First-principles data

Crystal, Space group, Case, Theory, Remark, Surface energy σ [J m-2], measured
Ti2HfCN2(010) surface, Imm2, 4.3 Å thick, PET-OMAD-S (machine-learned potential), -, 1.65, -
RuNi(100) surface, C2/m, 16.7 Å thick, PBE+D2, doubtful: it includes the strain energy of another functional's geometry, 3.25, -
TiO2, Pnma, "(001) surface, 9.0 Å film", MACE-MPA-0+D3(BJ) (machine-learned potential), doubtful, 0.96, "TiO2 (rutile, P42/mnm): mean surface energy 2.2 J/m² (calorimetry)"
Zn2SSe, Cm, "(010) surface, 7.8 Å film", MACE-MPA-0 (machine-learned potential), -, 0.30, -
Mo2C, Pbcn, "(001) surface, 7.8 Å film", PBEsol, -, 3.57, -
Ga2AlAs3(010) surface, Imm2, 12.1 Å thick, PBEsol, -, 0.67, -
hexagonal lanthanum chloride(0001) surface, -, 10.8 Å thick, PET-OMat-S (machine-learned potential), -, 0.31, -
SnSiO4, Cmmm, "(010) surface, 6.4 Å film", PBE+D3, -, 1.20, -
TaW(100) surface, P2/m, 9.4 Å thick, SevenNet-0 (machine-learned potential), -, 3.38, -
scandia(0001) surface, R-3c, 7.2 Å thick, PBEsol, doubtful: it includes the strain energy of another functional's geometry, 1.22, -
InN, F-43m, "(110) surface, 7.1 Å film", LDA, doubtful: it includes the strain energy of another functional's geometry, 1.59, -
FeAsCl, Pmn21, "(010) surface, 17.2 Å film", PBE, doubtful: it includes the strain energy of another functional's geometry, 1.55, -
Cd4ZnTe5, Imm2, "(100) surface, 9.2 Å film", MACE-MPA-0 (machine-learned potential), -, 0.16, -
iridium ditelluride(001) surface, C2/m, 9.0 Å thick, PBE, -, 0.73, -
W2MoSi6, Fmmm, "(001) surface, 6.8 Å film", PBEsol, -, 2.56, -
corundum-type indium(III) oxide(0001) surface, R-3c, 9.8 Å thick, PET-MAD-S 1.6 (machine-learned potential), -, 1.39, -
YMnAl(100) surface, P4/nmm, 8.4 Å thick, PBEsol, -, 1.47, -
AlSc2N3(001) surface, Immm, 13.9 Å thick, PBE, -, 2.57, -
YTaC2(11-20) surface, R-3m, 4.9 Å thick, r²SCAN, -, 2.87, -
LaNi2Ge2(100) surface, I4/mmm, 4.2 Å thick, r²SCAN, doubtful: it includes the strain energy of another functional's geometry, 1.32, -
Ga3Al2PAs4(11-20) surface, R3m, 6.0 Å thick, SevenNet-l3i5 (machine-learned potential), -, 0.66, -
ordered Sc0.5Ga0.5N(11-20) surface, R-3m, 7.7 Å thick, PET-OMAD-S (machine-learned potential), -, 2.31, -
Cr3B4(100) surface, Immm, 5.8 Å thick, r2SCAN+rVV10, doubtful: it includes the strain energy of another functional's geometry, 4.03, -
SrMgSe2(110) surface, P4/mmm, 11.8 Å thick, r²SCAN, -, 0.23, -